Within PBE0-D3(BJ), gaseous La(SiH3)Cl2 is found to have a La-Si bond distance, center to ligand of 3.032 angstrom, a La-Cl bond distance, center to ligand of 2.554 angstrom, an IAO charge on the central La of 1.11 e and a QTAIM atomic charge q(La) at the central atom of 1.95 e.